First-principles data

Within r2SCAN meta-GGA, an O atom (bonded to 1 In and 2 Ga; 3.20 Å from the defect) at an O vacancy (charge 0; the missing O was bonded to 3 Ga; nearest metals Ga at 1.5 Å, Ga at 1.7 Å, Ga at 2.3 Å, Ga at 3.1 Å and Zn at 3.1 Å) in amorphous oxide with a metal composition of In:Ga:Zn = 1:4:1 (remark: not checked against measurements; a learned potential made the glass; with the core hole its sign may differ) is found to have an initial-state O 1s core-level shift (CLS) from the mean O binding energy in the defect-free film of 0.23 eV and an O 1s binding energy shift in the initial-state approximation, relative to the same atom without the defect of -0.25 eV.